Computed values

Task: estimate the HSE06 result for H_i near the Al2O3/Al0.25Ga0.75N(0001) interface (4.6 Å into the amorphous Al2O3 from interface 2, the N face, (000-1), of Al0.25Ga0.75N against Al2O3, bonded to 1 O at charge +1, bonded to 2 Al at charge -1) (remark: one site in one model; shallow levels aren't counted; its depth differs with its charge).
Answer: stable charge with the Fermi level at the VBM of Al0.25Ga0.75N 1 e and stable charge with the Fermi level at the CBM of Al0.25Ga0.75N -1 e

Q: What does r2SCAN give for an N dangling bond (backed by two Si and one Ga) with added H near the interface of Si3N4 on the polar faces of Al0.25Ga0.75N (1.4 Å into the amorphous Si3N4 from interface 1, the metal face, (0001), of Al0.25Ga0.75N against Si3N4) (remark: one site in one model; shallow levels aren't counted; a lower structure may be missing; the defect moves or rebonds away from this site; the carrier is trapped on other atoms nearby)?
A: The stable charge with the Fermi level at the VBM of Al0.25Ga0.75N is 1 e and the stable charge with the Fermi level at the CBM of Al0.25Ga0.75N is 0.00 e.

Q: What does TASK give for an O vacancy in the near-interface region of SiO2 on polar-face Al0.25Ga0.75N (2.7 Å into the amorphous SiO2 from interface 2, the N face, (000-1), of Al0.25Ga0.75N against SiO2, at a site bonded to 2 Si) (remark: one site in one model; shallow levels aren't counted; includes a wider rearrangement of the stack)?
A: The stable charge with the Fermi level at the VBM of Al0.25Ga0.75N is 2 e and the stable charge with the Fermi level at the CBM of Al0.25Ga0.75N is 0.00 e.